Computed values

compound	symmetry	case	functional	remark	result
Sc-doped, O-deficient tetragonal HfO2 (P42/nmc) with Sc on 6.25% of cation sites and compensating vacancies on 1.56% of O sites	-	film constrained in plane to the (001) net of the polar phase, biaxially strained by 0%, own lowest-energy orientation, alloy modeled by one Hf30Sc2O63 SQS	HSE06 on r²SCAN+rVV10 geometries	not checked against measurements; the tetragonal cell is distorted, and is tetragonal only on average	ΔE_HOMO relative to the polar Pca2_1 film, aligned at the anions -0.09 eV; CBO with respect to the polar Pca21 film, aligned at the anions 0.53 eV
HCl-mediated Ga–N bond scission in the GaN model cluster Ga(OH)2(H2O)-NHGa(OH)2(H2O) in water	-	route starting with metal binding of the new group, in 1 M pre-associated etchant with 3 extra explicit solvent waters	ωB97M-V/C-PCM//B3LYP-D4	this method missed its lab check; includes the metal's uptake of water; the metal may hold too few waters; forms with a further bridge, which can be much lower, were left out	ΔG of the reactant complex vs. separated reactants (25 °C) -37.8 kJ mol⁻¹
Co_Sc substitutional defect at the Σ11 (113)/[1-10] symmetric tilt GB in L1₂ Al3Sc	-	solute coverage of 0.9 nm⁻²	PBEsol + Landauer transport	the same calculation in r2SCAN missed its lab check on pure metals' clean boundaries; the functionals differ widely on the added resistance; what a magnetic solute adds depends strongly on the functional; the functionals differ on the solute's moment; may not be converged; its magnetic state is unsure	RA of the spin-up channel alone 3.42 fΩ m²; spin-down channel area-specific resistance 3.42 fΩ m²
Ga-Zn-O in the amorphous phase (Ga:Zn at. ratio 1:5)	-	Zn atom (bonded to 4 O at 1.90 to 2.03 Å), pristine, quenched model 5	r²SCAN with semicore states	such values missed their lab check; a learned potential made the glass; the sign means little, as η is near 1	⁶⁷Zn NQCC (C_Q) -17.4 MHz
bare β-Mo2N(001)	-	etch step CCl4(g) → CCl3 (on 2 Mo) + Cl (on 2 Mo), where the CCl3 is held only through its Cl, with no bond from its C to the surface (CCl4 breaking its C-Cl bond), 1.44 nm² cell	r²SCAN+rVV10	a far lower form of the product probably exists; r2SCAN+rVV10's magnetism here may be an artefact; the surface is metastable, as it has a lower form	ΔE_ZPE for the reaction, from isolated reactants to product -0.04 eV
low-density a-InGaZnO4 (ρ = 5.24 g/cm³)	-	O atom (bonded to 1 In, 1 Ga and 1 Zn; 3.73 Å from the defect) at interstitial H (charge +1; as a hydroxyl; nearest metals Zn at 2.5 Å, Zn at 2.6 Å, Ga at 3.3 Å, Zn at 3.4 Å and In at 3.4 Å)	r²SCAN	such values missed their lab check; a learned potential made the glass; includes a lasting rearrangement of the glass	¹⁷O quadrupolar coupling constant C_Q 5.33 MHz; EFG asymmetry parameter η 0.63
hafnium zirconium oxide HfZrO4	Pc	defect pair of Ga at the Hf position and W at the Hf position, polar orthorhombic phase, Hf and Zr in alternate (001) planes, charge -1, spin 1, about C1 symmetry, nucleus: Zr with 7 O at 2.02 to 2.31 Å, 3.41 Å from the atom with the most spin	DD-PBE0 on HSE06 geometries	hardly checked against measurements for such a metal; the isotropic part is numerically unsure by about 3 MHz; the isotropic part lacks core polarization	isotropic hyperfine parameter a for zirconium-91 -5.69 MHz
Si4O5N2 on Si(001)	-	N atom (bonded to 3 Si at 1.74 to 1.87 Å; 2.6 Å from the defect's centre; 1.9 Å into the amorphous Si4O5N2 from the interface) at a Si dangling bond (backed by three Si, a centre of the Pb family) with added OH (charge 0; 0.7 Å into the Si from the interface) in a stack	HSE06 ΔSCF	atoms' shifts narrowly missed their lab check; one small model of the interface	N 1s CLS vs. the same atom with the defect absent 0.20 eV
HfSiO4	I41/amd	P on Si's site next to a vacancy of Si, charge -3, C1 symmetry	PBEsol at r²SCAN's lattice	the structure may be metastable in r2SCAN	average distance between the defect P atom and 4 neighboring O atoms 1.544 Å
monoclinic ZrO2	P21/c	defect pair of N at the O position and Sc at the Zr position, charge -1, spin 1/2, on the O site with 4 Zr at a mean 2.21 Å, about C1 symmetry, nucleus: Zr with 6 O at 2.09 to 2.25 Å and 1 N at 2.21 Å, 2.21 Å from the atom with the most spin	HSE06	this charge is never the stable one; the isotropic part is numerically unsure by about 3 MHz; the isotropic part lacks core polarization	isotropic hyperfine parameter a for zirconium-91 10.7 MHz
α-Al2O3(1-102) after hydroxylation, with 4.1 OH/nm² in terminal and 4.1 OH/nm² in bridging positions	-	Cl atom (bonded to Hf, and to Al of the surface; accepting an H bond from O; one of 2 alike) of intact adsorbed HfCl4, adsorbate coverage of 0.82 per nm²	HSE06 ΔSCF on r²SCAN+rVV10 geometries	its lab check passed, but had no case like this; a bond of the surface opens	Cl 2p3/2 core ionization energy (relative to the vacuum level of the surface with no adsorbate, calibrated using one experimental peak) 203.64 eV
gas-phase reaction TaH3Cl2 + H2 → TaH4Cl + HCl	-	-	ωB97X-D3(BJ)	-	internuclear separation of the reacting Ta–Cl bond in the first reactant 2.26 Å; Mayer bond index for the Ta-Cl bond that reacts in the first reactant 1.21; Ta Hirshfeld charge (first reactant) 0.52 e; d(H–H) of the reacting bond in the second reactant 0.76 Å; Mayer bond order (MBO) of the second reactant's reacting H–H bond 1.00
Al3Zr intermetallic	I4/mmm	freestanding 1.36-nm-diameter nanowire oriented along the [110] direction, D0₂₃ structure, repeat unit Al36Zr12 (48 atoms), 300 K, transport along the nanowire axis	RPBE on rescaled r²SCAN geometries	not checked against measurements; functionals differ widely on its moments; its moments gain little, and may vanish with more k-points	ballistic conductance G_b 5.54 G₀; ballistic conductance per unit area 0.288 ×10¹⁵ S/m²; ballistic conductance per unit area relative to bulk 0.681; σ/σ_bulk (same constant τ) 0.218; majority-spin fraction of the ballistic conductance 52 %
Ge	Fd-3m	B_Ge at the 90° Shockley partial, Burgers vector 1/6⟨112⟩, line along ⟨110⟩, glide plane (111), core structure: glide set, with the single-period reconstruction, one defect per 16.1 Å of line	r²SCAN	-	nearest-neighbor distance of B at the dislocation core, charge state -1 2.09 Å; Löwdin atomic charge of B at the dislocation core (defect charge state -1) -0.62 e; distance r from the core center, most stable site, charge state -1 4.0 Å; percentage excess in Voronoi volume, in the pristine core, at its preferred site in charge state -1 -6.1 %
clean (10-10) face of InN	-	reaction CBr4(g) → CBr3* + Br* (dissociative adsorption; CBr3 goes to the In atom and Br to the N atom) at two bonded surface atoms (bare In and bare N), 1.61 nm² supercell	r²SCAN+rVV10	-	d(C–In) at the TS (bond formed) 3.70 Å; d(Br–N) at the TS (bond formed) 2.05 Å; TS bond length of the C–Br bond that is cleaved 2.61 Å; lower bound on the size of the imaginary frequency along the reaction coordinate at the TS 64 cm⁻¹
one Hf atom on free-standing monolayer 1H-MoTe2 with O in place of one Te of the upper face	-	-	rev-vdW-DF2 on r²SCAN+rVV10 geometries	the same calculation in r2SCAN+rVV10 missed its lab check; the top is a crossing of two electronic states; the atom pulls one of the sheet's from its place	transition-state energy for penetration relative to the free atom -1.81 eV; transition-state energy for passing through the sheet, relative to an adatom on the pristine sheet 0.04 eV
CH3CH2OH* → CH2CH2OH* + H* on acac-precovered Ru(0001) (2.5 acac/nm²)	-	1.59 nm² cell, acac: acetylacetonate	harmonic transition-state theory on optB88-vdW//rev-vdW-DF2	the same calculation in rev-vdW-DF2 missed its lab check on clean surfaces' barriers; any barrier to entering the layer is left out	log10 of the unblocked reaction probability per gas-surface encounter at 300 °C (no blocking by the layer) -2.9
interstitial H in amorphous In-Ga-Sn-Zn oxide (In:Ga:Sn:Zn = 2:1:1:2)	-	145-atom sample no. 2	DD-PBE0 + transition-state theory with r²SCAN prefactors	a learned potential made the glass; the activation energy is too high, to judge by measurements on In-Ga-Zn oxides	log10 D (cm²/s) at 100 °C, q = +1 -18.6; log10 D (cm²/s) at 200 °C, q = +1 -14.9; log10 D (cm²/s) at 300 °C, q = +1 -12.5; log10 D (cm²/s) at 400 °C, q = +1 -10.9
the gas-phase reaction RuCp2 + Si(NH2)(OSiH3)3 → Ru(NH2)Cp + Si(OSiH3)3(cyclo[CHCHCHCHCH])	-	second reactant: a molecular model of an amino group on oxide; surface modeled: silicon oxynitride	ωB97X-D3(BJ)	-	internuclear separation of the reacting Ru–C bond in the first reactant 2.17 Å; Mayer bond index for the Ru-C bond that reacts in the first reactant 2.44; Ru Hirshfeld charge (first reactant) 0.30 e; second reactant's reacting Si–N bond length 1.70 Å; Si–N Mayer bond order in the second reactant (reacting bond) 1.31; Hirshfeld stockholder charge on the Si atom where the second reactant reacts 0.58 e
aminated monoclinic HfO2(001) slab with 3.8 NH2 and 3.8 OH per nm², both in bridge sites	-	F atom (in C4F5; bonded to C; F-C 1.36 Å) of reacted hexafluorobutadiene (split into C4F5 (on O) and F (on Hf)), adsorbate coverage of 0.95 per nm²	r²SCAN+rVV10	the surface is metastable, as it has a lower form; other products may be lower	height relative to the topmost heavy atom of the surface before adsorption 2.7 Å
gas-phase dissociative ionization e⁻ + Hf(NHMe)(NMe2)3 → Hf(NHMe)(NMe2)2 + NMe2⁺ (rearranged) + 2 e⁻	-	-	B2GP-PLYP-D3(BJ)//ωB97X-D3(BJ)	not checked against measurements	thermochemical threshold at 0 K 9.89 eV
B at a subsurface interstitial site of Al-terminated Al3Ti(110)	-	1.4 boron atoms per nm², in the most stable of the sites lying 2.15 to 5 Å under the surface	r²SCAN+rVV10 on rescaled rev-vdW-DF2 geometries	the same calculation in rev-vdW-DF2 missed its lab check on pure metals	solution energy of boron with respect to gaseous BH3 less 3/2 H2 (exothermic negative) -0.20 eV; energy difference ΔE with respect to B at the surface adsorption site -0.58 eV
Ga2O3 in the amorphous phase	-	Ga atom (neighbours O at 1.82, 1.87, 1.97 and 1.98 Å; nearest metal Ga at 2.67 Å; 3.84 Å from the defect) at an O vacancy (charge +1; the missing O was bonded to 3 Ga; nearest metals Ga at 1.9 Å, Ga at 2.2 Å, Ga at 3.1 Å, Ga at 3.1 Å and Ga at 3.2 Å)	HSE06 on r²SCAN geometries	a learned potential made the glass; this form is never the stable one in HSE06	N_s↑ − N_s↓ in the atom's PAW sphere 0.040 electrons; n_p↑ − n_p↓ within the atomic PAW sphere 0.045 electrons; d component of the site-projected spin magnetisation (PAW sphere) 0.014 electrons
Pca2_1 Hf0.5Zr0.5O2 (111) slab in vacuum (6 cation layers)	-	polar axis c, Hf and Zr in alternate planes, with 1 × (OH⁻ added on the positive face and H⁺ added on the negative face), doped with 1 La for Hf and 1 interstitial H per 45 Å² cell, dopants in the outermost cation layer at the polarization's negative face	LDA on r²SCAN+rVV10 geometries	not checked against measurements	dopant solution energy (H2O and hexagonal La2O3 consumed, monoclinic HfO2 formed) -2.080 eV per La
wurtzite BeO	P63mc	Nb on Be's site	r²SCAN	the spin is unsure	unpaired-electron count n_unp at a net charge of +3 0.0; unpaired-electron count n_unp at a net charge of +2 1; unpaired-electron count n_unp at a net charge of +1 2; unpaired-electron count n_unp at a net charge of -1 0.0; unpaired-electron count n_unp at a net charge of -2 1; unpaired-electron count n_unp at a net charge of -3 0.0
In-Zn-O in the amorphous phase (In:Zn at. ratio 2:1)	-	Zn atom (bonded to 4 O; 3.57 Å from the defect) at interstitial H (charge -1; as a hydroxyl; nearest metals Zn at 2.4 Å, Zn at 2.5 Å, Zn at 2.5 Å, Zn at 2.6 Å and In at 3.0 Å)	r²SCAN	not checked against measurements; a learned potential made the glass; it may ionize in a larger cell; metals trap two of the electrons, and in HSE06 such forms are almost never as stable as charge +1; without the cell's charged background, about 0.2 eV higher per unit of positive charge; with the core hole its sign may differ	Zn 1s XPS binding energy shift (initial-state approximation) referenced to the mean of all Zn sites in the defect-free film -0.07 eV; initial-state Zn 1s core-level binding energy shift relative to the same atom in the defect-free structure -0.07 eV
α-quartz SiO2	P3221	Sn on Si's site next to interstitial Cu, charge +2, spin 1/2, about C1 symmetry, nucleus: O with 1 Si at 1.67 Å, 1 Sn at 1.97 Å and 1 Cu at 2.09 Å, 2.09 Å from the atom with the most spin	HSE06	-	¹⁷O isotropic hyperfine coupling constant -34.5 MHz; axial component of the ¹⁷O hyperfine tensor, (A∥ − A_iso)/2 -8.45 MHz; C_Q(¹⁷O) 5.52 MHz; EFG asymmetry parameter η 0.66; N↑ − N↓ in the atom's Voronoi cell 0.044 electrons; N_s↑ − N_s↓ in the atom's PAW sphere 0.004 electrons
single quintuple layer of Al2SSe2 in the α-In2Se3 type with S-Al-Se-Al-Se atomic sheets from the bottom	-	relaxed from a polar starting structure with the fourfold-coordinated metal at the bottom and the sixfold-coordinated one on top	r²SCAN+rVV10	not checked against measurements; another form is lower than the polar one	distance between the top and bottom atomic planes 6.09 Å; middle-anion height above the mean metal plane 0.349 Å; 2D sheet polarization normal to the plane (positive toward the top) -17.94 pC/m; electrostatic potential jump across the slab, top minus bottom vacuum -2.026 V
cyclo[CCHCHCHCH](ads) → cyclo[CCCHCHCH](ads) + H(ads) over Al-terminated Ni2Al3 (10-11)	-	-	rev-vdW-DF2	the barrier may be far too high, as the path may not begin at the reactant's lowest pose	r(C···H) of the scissile bond in the transition structure 1.65 Å; ν‡ (magnitude of the imaginary frequency, fixed slab) 1038 cm⁻¹; q_Bader(ads) at the TS -2.62 e; zero-point vibrational energy correction to the forward reaction barrier -0.17 eV
amorphous oxide with a metal composition of In:Ga:Zn = 1:3:6	-	Zn atom (bonded to 5 O; 3.45 Å from the defect) at an O vacancy holding one H (charge -1; as H on metal; the missing O was bonded to 1 In, 1 Ga and 2 Zn; nearest metals Zn at 1.5 Å, Ga at 1.7 Å, Zn at 2.0 Å, In at 2.6 Å and Ga at 3.5 Å)	HSE06 on r²SCAN geometries	such values missed their lab check; a learned potential made the glass; metals trap two of the electrons, and in HSE06 such forms are almost never as stable as charge +1	⁶⁷Zn NQCC (C_Q) 13.3 MHz
4H-SiC	-	defect pair of Be at the Si position and P at the C position, 4H polytype, charge 0, spin 1/2, on the hexagonal site of Si and the quasi-cubic site of C, about C1 symmetry, nucleus: C with 1 Be at 1.81 Å and 3 Si at 1.85 to 1.86 Å, 3.0 Å from the atom with the most spin	r²SCAN on HSE06 geometries	in a test radical the isotropic part was over 25% off the all-electron value	A_iso(¹³C) 10.2 MHz; axial component b of the carbon-13 hyperfine tensor (A∥ = a + 2b) 6.16 MHz
initially unpassivated tantalum (110) surface with chlorine adsorbed to an areal density of 4.3 atoms/nm²	-	removal of one surface atom as Ta(g), 0.92 nm² supercell	r²SCAN+rVV10	not checked against measurements; an upper bound	E_rem, lowest value among the sites found, any ligands sourced from the surface 9.54 eV